DFT results

## interstitial F in a stack of amorphous HfO2 between TiN(001) electrodes with 5.2 more O per nm², 2.3 Å inside the electrode from interface 1, 8.6×10¹³ per cm²
HSE results
remark: one site in one model; the defect moves or rebonds away from this site; only metastable here; includes a wider rearrangement of the stack; another form of the defect shifts it differently; only its sign was checked against measurements
ΔSBH for electrons (positive = increase in effective work function): -0.22 eV

## gaseous Mo(C4H6)⁻, sextet, anion of: (butadiene)molybdenum
PBE0-D3(BJ)//ωB97X-D3(BJ) results
remark: the doublet is spin-contaminated, so the true gap may differ much; a ground state's spin is unsure
electronic energy of the S = 1/2 state with respect to the S = 5/2 state: 0.15 eV

## titanium monosilicide [No. 62], interstitial Ti, Ti-Ti split interstitial on the Ti site, lowest-energy configuration found
r2SCAN + dilute-defect thermodynamics with r2SCAN vibrations results
remark: not checked against measurements; uses lower magnetic states in which it wasn't relaxed
lg c$_d$ at thermal equilibrium, 400 °C, stoichiometric material, c$_d$ per lattice site: -42.2
lg c$_d$ at thermal equilibrium, 400 °C, +0.2 at.% Si off stoichiometry, c$_d$ per lattice site: -53.4
lg c$_d$ at thermal equilibrium, 400 °C, +0.2 at.% Ti off stoichiometry, c$_d$ per lattice site: -31.7

## a single Pt adatom on one layer of pseudomorphic Pt on W(110)
transition-state theory on r2SCAN+rVV10 results
remark: not checked against measurements; the added element's arrangement is assumed
k$_{hop}$ per path along the easiest direction (T = 25 °C): 150000 s⁻¹
k$_{hop}$ per path along the easiest direction (T = 100 °C): 3.5e+06 s⁻¹
k$_{hop}$ per path along the easiest direction (T = 250 °C): 1.3e+08 s⁻¹
k$_{hop}$ per path along the easiest direction (T = 400 °C): 9.7e+08 s⁻¹

## amorphous SiO$_2$ with 4.1×10¹⁴ OH/cm², reaction O-H* + MoO2Cl2 → O-MoO2Cl* + HCl at a full inhibitor layer of butyl(dimethylamino)dimethylsilane (bound by SiMe2(nBu)(NMe2) + H* → SiC6H15* + C2H7N; 2.1 per nm²), less one molecule per cell,, at a gas pressure of 10 Pa, in a 1.45 nm² simulation cell
transition-state theory on rev-vdW-DF2//r2SCAN+rVV10 results
remark: not checked against measurements; one patch of a glass that a learned potential made; the slab has a lower form; with estimated vibrations
Arrhenius activation energy referenced to the adsorbed state at 400 °C: 0.59 eV
log10 k$_{fwd}$ (k$_{fwd}$ in s⁻¹, adsorbed reactant) at 400 °C: 7.4
log10 k$_r$ (reverse reaction, k$_r$ in s⁻¹) at 400 °C: 9.2
lg of the reactive collision probability at the surface at 400 °C: -6.1

## the reaction CH3C(CH3)NH* → CH3C(CH3)N* + H* on Si-terminated Mo3Si(110)
harmonic transition-state theory on r2SCAN+rVV10//rev-vdW-DF2 results
remark: the same calculation in rev-vdW-DF2 missed its lab check on barriers
200 °C forward rate constant, log10(k/s⁻¹): 4.1
300 °C forward rate constant, log10(k/s⁻¹): 6.0
400 °C forward rate constant, log10(k/s⁻¹): 7.4
log₁₀(k_−1/s⁻¹), reverse step, per site with θ = 1 for each reacting adsorbate, T = 300 °C: 3.2
log10 of the probability of reaction per surface impingement from the gas at 300 °C: -0.7

## the transition state of the gas-phase protolysis Al(C2H5)3 + HI → Al(C2H5)2I + C2H6, singlet path
ωB97X-D3(BJ) results
forming H–C bond length: 1.82 Å
BO_Mayer(H–C) of the forming bond: 0.11

## surface reaction Rh(acac)2(ads) + H(ads) → Rh(acac)(ads) + Hacac(ads) on Rh(211), Hacac: acetylacetone (enol), acac: acetylacetonate
harmonic transition-state theory on RPBE//rev-vdW-DF2 results
remark: only an estimate, as no saddle converged
log₁₀(k$_1$/s⁻¹), forward step, per site with θ = 1 for each adsorbed reactant, T = 200 °C: -3.9
log₁₀(k$_1$/s⁻¹), forward step, per site with θ = 1 for each adsorbed reactant, T = 300 °C: -1.0
log₁₀(k$_1$/s⁻¹), forward step, per site with θ = 1 for each adsorbed reactant, T = 400 °C: 1.0
log₁₀(k_−1/s⁻¹), reverse step, per site with θ = 1 for each reacting adsorbate, T = 300 °C: -1.9

## gaseous Si(iPr)Cl2⁻, singlet, anion of: dichloro(isopropyl)silicon
ωB97X-D3(BJ) results
ZPE correction: 2.622 eV

## H impurity at the (10-11) symmetric tilt boundary with [1-210] tilt axis in hexagonal close-packed Ru, solute concentration at the boundary of 1 atom/0.66 nm²
GGA-PBEsol results
remark: only its sign in r2SCAN was checked against measurements
Rice-Wang ΔW$_{sep}$ per solute, most favorable free-surface site on either side of the fracture (< 0 embrittling): -0.89 eV

## isolated Cu adatom on Ta(110) with 25% Pt in the top layer
r2SCAN+rVV10 results
remark: the added element's arrangement is assumed
adatom–Ta bond length (shortest) at the lowest-barrier diffusion transition state: 2.49 Å
perpendicular height at the transition state for the most favourable hop, referenced to the clean surface's highest atom: 2.01 Å
Bader charge at the saddle point of the lowest-barrier hop: -0.36 e
absolute value of the Hirshfeld-projected spin moment on the adatom, easiest-hop TS: 0.00 μB

## gas-phase dissociation SiF3(OPh) → SiF2(OPh) + F
PBE0-D3(BJ)//ωB97X-D3(BJ) results
remark: not checked against measurements
0 K bond dissociation energy: 6.74 eV

## bare Cu(111) surface, reaction MoCl3* → MoCl2* + Cl* (further dissociation; following MoCl5 → MoCl4* + Cl* and then MoCl4* → MoCl3* + Cl*; the grafted Mo is bonded to four Cu of the surface), 0.88 nm² slab cell
rev-vdW-DF2//r2SCAN+rVV10 results
remark: not checked against measurements
reaction energy ΔE: 0.36 eV
energy of reaction to the product, lowest-energy site found: 0.22 eV

## Zn-Ti co-doped wurtzite AlN with 16.7% Zn and 16.7% Ti on the cation sites, (0001) layer biaxially strained by +1%, one Al$_{32}$Zn$_8$Ti$_8$N$_{48}$ quasirandom cell, no configurational averaging
r2SCAN+rVV10 results
cell volume per cation: 22.04 Å3
axial ratio c/a: 1.560
mean u parameter: 0.3871
average biaxial film stress σ$_f$ (compressive negative): 3.7 GPa

## single N-for-O substitution in an amorphous InGaZnO$_4$ model obtained by cooling at 270 K ps⁻¹, O site with d(O–Ga) = 1.82 Å and d(O–In) = 2.14, 2.32 Å in the defect-free cell
r²SCAN results
remark: a learned potential made the glass; not checked against measurements, and a related check on crystals missed; one site in one model
(+1/−1) thermodynamic transition level above the valence band edge: 0.91 eV

## gas-phase electron-impact dissociative ionization e + SiF$_2$Cl → SiF$_2$⁺ + Cl + 2e
r2SCAN-D4//ωB97X-D3(BJ) results
remark: not checked against measurements
thermochemical threshold at 0 K: 13.43 eV

## amorphous In-Ga-Zn-O (In:Ga:Zn = 2:3:1), O atom (neighbours Ga at 1.85 Å (which has 5 O), Zn at 2.01 Å (5 O), In at 2.20 Å (5 O), In at 2.26 Å (6 O); 2.84 Å from the defect) at an O vacancy (charge +1; the missing O was bonded to 2 In and 2 Ga; nearest metals Ga at 1.9 Å, In at 2.0 Å, In at 2.6 Å, Ga at 2.7 Å and Zn at 3.0 Å)
r²SCAN results
remark: a learned potential made the glass; this form is never the stable one in HSE06
spin-up minus spin-down s-electron count in the atomic PAW sphere: 0.005 electrons
spin-up minus spin-down p occupancy of the atom's PAW sphere: 0.056 electrons

## H2O impurity (one molecule, intact or as two OH) in amorphous 4:1:1 In-Ga-Zn oxide, at a site beside a void where it rests at charge 0 as two hydroxyls, with O bonded to In at 2.25 Å, In at 2.28 Å, In at 2.46 Å, and O bonded to In at 2.30 Å, In at 2.36 Å, In at 2.43 Å, In at 2.55 Å, Fermi level at the conduction band minimum, against water vapour
r²SCAN results
remark: a learned potential made the glass; not checked against measurements, and a related check on crystals missed; without dispersion; one site in one model
energy required to form the defect in charge state 0: -1.50 eV

## Al$_3$Lu [No. 221], V_AlV_Lu
PBEsol + transition-state theory with r2SCAN vibrations results
remark: the same calculation in r2SCAN missed its lab check on diffusion in compounds; a lower path may exist
log₁₀ of the defect's own diffusivity (cm²/s, not multiplied by defect concentration) at 300 °C: -18.0

## 4H-SiC [P63mc], P on Si's site next to a vacancy of C, 4H polytype, charge 0, spin 1/2, on the quasi-cubic site of C and the quasi-cubic site of Si, about Cs symmetry, nucleus: C with 4 Si at 1.87 to 1.89 Å, 1.89 Å from the atom with the most spin
HSE results
isotropic HFCC for ¹³C: 20.5 MHz
b(¹³C) (where A∥ = a + 2b): 3.82 MHz
net unpaired spin inside the atomic Voronoi polyhedron: 0.041 electrons
site-projected net spin of s character (PAW sphere): 0.003 electrons
site-projected net spin of p character (PAW sphere): 0.017 electrons

## free-standing (01-11) film of 8 cation layers cut from hexagonal (P-3m1) La2O3, Miller indices referred to a 3.9 × 3.9 × 6.1 Å cell, clean surface
r2SCAN+rVV10 results
remark: not checked against measurements
mean metal–ligand bond distance ⟨d⟩ in metal layer 1 numbered from the surface and averaged over the two faces: 2.409 Å
mean metal–ligand bond distance ⟨d⟩ in metal layer 2 numbered from the surface and averaged over the two faces: 2.448 Å
mean metal–ligand bond distance ⟨d⟩ in metal layer 3 numbered from the surface and averaged over the two faces: 2.445 Å
mean metal–ligand bond distance ⟨d⟩ in metal layer 4 numbered from the surface and averaged over the two faces: 2.452 Å

## amine-functionalized monoclinic HfO$_2$(001) bearing 3.8 bridging NH$_2$ and 3.8 bridging OH groups per square nanometer, butanethiol adsorbed, lateral cell area: 1.06 nm²
r2SCAN+rVV10 results
remark: not checked against measurements; the slab has a lower form
molecular adsorption energy (negative if bound): -0.86 eV

## a-InZnO (In:Zn = 1:2), Zn atom (bonded to 4 O and 1 H; to 4 O without the defect; 1.74 Å from the defect) at an O vacancy holding two H (charge 0; as two H on metals; the missing O was bonded to 4 In; nearest metals In at 2.3 Å, In at 2.6 Å, In at 2.6 Å, In at 2.8 Å and Zn at 3.0 Å)
r²SCAN results
remark: such values missed their lab check; a learned potential made the glass
⁶⁷Zn quadrupole coupling constant (C_Q): -13.5 MHz
asymmetry parameter of the nuclear quadrupole interaction: 0.63

## outward C diffusion step at the CoSi(100) surface terminated by Co and Si, 1.3 C/nm², subsurface (≤ 2.15 Å deep) → surface, most stable site of each
RPBE on rescaled rev-vdW-DF2 geometries results
remark: not checked against measurements
overall barrier height excluding zero-point energy: 0.00 eV

## interstitial hydrogen in amorphous indium gallium zinc oxide (In:Ga:Zn = 5:1:6), simulation cell of 162 atoms, sample ID 3, Fermi level at the conduction band bottom, energies vs. ½H$_2$
DD-PBE0 results
remark: a learned potential made the glass; not checked against measurements
E$_f$ at the most stable site (q = +1): -1.08 eV
lowest formation energy over sites at charge -1, considering only hydride configurations at -1: 0.50 eV

## Si(001)-2×1 surface without adsorbates, band of the rock of SiH3 bonded to Ge (2 modes per cell) at the reacting site after the step SiH4(g) → SiH3* + H* (at neighbouring atoms of two dimers in one row (bare Si and bare Ge)), lateral cell size 2.4 nm²
rev-vdW-DF2 results
remark: the product may have lower forms
intensity-weighted mean harmonic frequency: 488 cm⁻¹

## unsupported 6-cation-layer Hf$_{0.5}$Zr$_{0.5}$O$_2$ (100) slab cleaved from the antipolar Pbca phase, uncapped, strained -1.5% along both in-plane axes, Hf and Zr each occupying every other cation plane, face indexed on a 10.0 × 5.2 × 5.1 Å lattice
r2SCAN+rVV10 results
remark: not checked against measurements
average bond length d$_{avg}$ of O coordinated to 2 metal atoms at the surface with higher E$_{vac}$: 2.03 Å
⟨q$_{Bader}$⟩ of O bound to 2 cations at the higher-E$_{vac}$ surface: -1.27 e
average bond length d$_{avg}$ of O coordinated to 3 metal atoms at the surface with higher E$_{vac}$: 2.08 Å
⟨q$_{Bader}$⟩ of O bound to 3 cations at the higher-E$_{vac}$ surface: -1.31 e
average bond length d$_{avg}$ of O coordinated to 4 metal atoms at the surface with higher E$_{vac}$: 2.20 Å
⟨q$_{Bader}$⟩ of O bound to 4 cations at the higher-E$_{vac}$ surface: -1.35 e

## cobalt aluminide [No. 221], under [111] uniaxial tensile stress
RPBE results
true tensile stress σ at ε = 1%: 3.07 GPa
true tensile stress σ at ε = 2.5%: 7.14 GPa
true tensile stress σ at ε = 5%: 12.7 GPa
true tensile stress σ at ε = 7.5%: 17.0 GPa
true tensile stress σ at ε = 10%: 20.1 GPa
true tensile stress σ at ε = 12.5%: 22.5 GPa

## one Ga atom on free-standing pristine monolayer 1H-WS2
r2SCAN+rVV10 results
remark: not checked against measurements
ΔE‡ for passage through the sheet, relative to the landing site: 5.61 eV

## hydrogenated amorphous silicon carbonitride (SiCN:H) with 21% H (modelled as Si46N32C26H28), one CO molecule, at one cell's lowest site, centred 2.3 Å from the nearest atom of the undisturbed glass, closest contact O to H 2.40 Å
rev-vdW-DF2 on r2SCAN+rVV10 geometries results
remark: not checked against measurements; the glass is a bond-switching model; bonds of the glass change; for the intact gas, which may also react with the glass; counted from a lower form of the glass
E(host + dissolved gas) − E(host) − E(free gas): -0.32 eV

## subsurface interstitial F under the Si-terminated CoSi2(111) surface, the most weakly bound atom of an adsorbed layer of 10.1 F atoms/nm² (5 per cell), with the others left on the surface, most stable site 2.58 to 5.16 Å deep
BEEF-vdW on rescaled rev-vdW-DF2 geometries results
remark: the same calculation in rev-vdW-DF2 missed its lab check on pure metals; the thin clean slab is slightly more stable with its upper planes slid
ΔE vs. F(ads): 3.61 eV

## bare AlN(10-10), band of the symmetric Si-C stretch of CH3 bonded to Si (mixed with the skeletal bend at Al bonded to four N; one mode per cell) at the reacting site after the step SiMe3(NMe2) → SiMe3* + NMe2*, lateral cell size 0.9 nm²
GGA-PBEsol results
remark: the product may have lower forms
mean length of the bonds involved in the stretch: 1.870 Å